HfSn3Se8 in P2/m was studied in LAK, where its DOS within ~0.4 eV of E_F equals 0.041 states/eV per atom.
A neutral silicon vacancy defect in FeB-type hafnium monosilicide in Pnma (32-atom cell) was studied in DFT (PBEsol), where its DOS within ~0.4 eV of E_F equals 0.405 states/eV per atom.